Computed values

With r²SCAN, we obtain for Ti5Al2C3 MAX phase a formation energy E_f of the most favorable swap defect between two different elements of 3.06 eV.
Calculations on Y2ZnSe4 (space group Fd-3m) with r²SCAN yield a formation energy E_f of the most favorable swap defect between two different elements of 1.44 eV.